Sb at the Σ3 (111)[1-10] symmetric tilt grain boundary in fcc Cu, one solute atom per 0.66 nm²; RPBE (remark: the same calculation in r2SCAN missed its lab check); E_seg,min (from a bulk Cu substitutional site, negative if bound): 0.01 eV